Computed values

formula; space group; system; functional; result
rhombohedral GdScO2; R-3m, #166; at 4 GPa; optB86b-vdW+U; calculated band gap 0.00 eV
orthorhombic HfZrSe10; Amm2, #38; -; SCAN+rVV10; volume 26.0 Å³/atom